Calculated properties

We ran rev-vdW-DF2 on the band of the bend of OH bonded to Hf and Si (mixed with the Si-O stretch of OH bonded to Si; bend of OH bonded to Si; the higher in wavenumber of 2 such; 2 modes per cell) at the reacting site before the step Hf-O-H* + ZrCl4 → Hf-O-ZrCl3* + HCl (earlier: HfCl4 binds at O-H and loses Cl as HCl, then H2O replaces the grafted group's Cl with OH, releasing HCl (three times)) on α-cristobalite SiO2(101) surface with 4.9 single silanol groups per nm² (1.6 nm² supercell) (remark: not checked against measurements) and found that its out-of-plane IR intensity per cell is 27 km/mol.
When an intermediate in the gas-phase ligand-exchange reaction Zr(CH3)2F2 + Al(CH3)3 → Zr(CH3)3F + Al(CH3)2F (in the singlet state, with the new bonds and those yet to be cleaved) is calculated with r²SCAN-D4//ωB97X-D3(BJ) (remark: not checked against measurements), the enthalpy relative to the separated reactants at 298 K is -82.4 kJ mol⁻¹.
We ran r²SCAN-D4/SMD//B3LYP-D4 on the aqueous cleavage of the B-O bond of B(OH)2-OSi(OH)3 (a cluster model of borosilicate glass) by OH⁻ (2 further explicit waters, etchant at 1 mol/L, associative path) (remark: this method missed its lab check; in ωB97M-V/SMD it lies below a neighboring minimum, so is no barrier from that side) and found that its Gibbs energy ΔG at 25 °C of transition state 2 (2 hydrogen transfers) referenced to infinitely separated reactants is -9.7 kJ mol⁻¹.
We ran r²SCAN+rVV10//rev-vdW-DF2 on CH3NCH2 adsorbed on Co/Si-terminated CoSi2(110) (remark: the same calculation in rev-vdW-DF2 missed its lab check) and found that its ΔE_ads (negative for stable adsorption) is -2.09 eV and its E_form (ref. CH4(g), NH3(g), H2(g)) is 1.40 eV.